{"compound": "Si4C", "space_group": "Imm2", "system": "neutral Cu interstitial, 30-atom cell", "method": "OFR2", "N(E) within ~0.4 eV of E_F [states/eV per atom]": 0.125}
{"compound": "IrCoPbO6", "space_group": "P312", "method": "r²SCAN", "lattice parameter along the a axis [Å]": 5.064, "c-axis lattice parameter [Å]": 4.899}
{"compound": "Ba6ZrS8", "space_group": "Fm-3m", "system": "neutral point defect V_S (6-fold site), 30-atom host supercell, chemical potentials taken from the elemental phases", "method": "MS1", "remark": "doubtful: it includes the strain energy of another functional's geometry", "E_f [eV]": 5.01}
{"compound": "Sr2Ga3Al", "space_group": "P-6m2", "system": "point defect Sn_Ga (site 2 of 3), sublattice concentration 1/12", "method": "BEEF-vdW", "remark": "doubtful: it includes the strain energy of another functional's geometry", "ΔE_sub [eV]": -0.16}
{"compound": "GaAl2As2Sb", "space_group": "Imm2", "method": "PET-OMat-S (machine-learned potential)", "volume per atom [Å³/atom]": 25.6}
{"compound": "Sr3AlGaAs4", "space_group": "C2", "method": "HSE06", "formation enthalpy [eV per atom]": -1.06}
{"compound": "Ti2Pd2In", "space_group": "P4/mbm", "system": "(100) face, 3.7 Å thick film", "method": "PET-MAD-S 1.6 (machine-learned potential)", "surface energy [J/m^2]": 1.66}
{"compound": "NaLa2NbO6", "space_group": "R3", "method": "HSE06", "calculated maximum gap around the Fermi energy [eV]": 5.341, "calculated energy gap between occupied and unoccupied states [eV]": 5.341}
{"compound": "IrCo8", "space_group": "I4/mmm", "system": "(001) face, 3.5 Å thick film", "method": "MACE-MPA-0 (machine-learned potential)", "surface energy [J/m^2]": 2.55}
{"compound": "HfCoNiSi3", "space_group": "R3m", "system": "Pt substituting for Ni, 1 in 4", "method": "PBEsol", "remark": "doubtful: the average over energy may be far from the value at the Fermi level itself, and can even change the other way", "N(E) within ~0.4 eV of E_F [states/eV per atom]": 0.405}
{"compound": "TiHg", "space_group": "P4/mmm", "system": "(110) face, 12.7 Å thick film", "method": "HSE06", "remark": "doubtful: it includes the strain energy of another functional's geometry", "surface energy [J/m^2]": 1.27}
{"compound": "PtNi2Ag3O6", "space_group": "C2/m", "system": "(010) surface, 4.5 Å film", "method": "PBEsol", "N(E) within ~0.2 eV of E_F [states/eV per atom]": 0.422, "spin polarisation near the Fermi level [%]": 18.37, "largest local spin magnetic moment μ_spin [Bohr magnetons]": 0.958}
{"compound": "Hf2TiSiC4", "space_group": "P3m1", "system": "point defect Nb_Ti, sublattice concentration 1/4", "method": "r²SCAN", "remark": "doubtful", "net μ_spin per cell [Bohr magnetons]": 0.249, "largest local spin magnetic moment μ_spin [Bohr magnetons]": 0.009}
{"compound": "LaAuCu4", "space_group": "F-43m", "system": "neutral Cu-on-Au antisite, 24-atom cell, from the pure elements", "method": "mBEEF", "remark": "doubtful: it includes the strain energy of another functional's geometry", "E_f [eV]": 1.08}
{"compound": "moncheite (PtTe2)", "system": "point defect Ag_Pt, sublattice concentration 1/9", "method": "LDA", "remark": "doubtful: it includes the strain energy of another functional's geometry", "ΔE_sub [eV]": 1.17}
{"compound": "Cd5S3Se2", "space_group": "C2", "system": "neutral point defect V_Cd (site 3 of 3), 30-atom host supercell, chemical potentials taken from the elemental phases", "method": "WC", "remark": "doubtful: it includes the strain energy of another functional's geometry", "E_f [eV]": 4.02}
{"compound": "In3Al3P5Sb", "space_group": "Cm", "system": "neutral point defect Li_i, 36-atom host supercell, chemical potentials taken from the elemental phases", "method": "LDA", "remark": "doubtful: it includes the strain energy of another functional's geometry", "E_f [eV]": -0.11}
{"compound": "fluorite-type PtSn2", "system": "point defect Al_Pt, sublattice concentration 1/8", "method": "SCAN", "remark": "doubtful: it includes the strain energy of another functional's geometry", "ΔE_sub [eV]": 2.55}
{"compound": "Cu2Zn3", "space_group": "Fdd2", "system": "(100) face, 4.3 Å thick film", "method": "HSE06", "remark": "doubtful: it includes the strain energy of another functional's geometry", "surface energy [J/m^2]": 0.90}
{"compound": "V3GaN", "space_group": "Cmcm", "system": "neutral point defect Vac_N, 30-atom host supercell, chemical potentials taken from the elemental phases", "method": "r²SCAN", "E_f [eV]": 3.46}
{"compound": "Au3In5Sb", "space_group": "Imm2", "method": "PET-MAD-S 1.6 (machine-learned potential)", "formation enthalpy [eV per atom]": -0.24}
{"compound": "YScSb2", "space_group": "Pmmn", "method": "PBEsol", "θ_D^el [K]": 278.1}
{"compound": "CrTi2ZrN4", "space_group": "I4/mmm", "method": "r²SCAN", "lattice parameter along the a axis [Å]": 4.350, "c-axis lattice parameter [Å]": 8.615}
{"compound": "V3Ir", "space_group": "Fm-3m", "system": "(110) face, 4.2 Å thick film", "method": "HSE06", "N(E) within ~0.2 eV of E_F [states/eV per atom]": 0.626}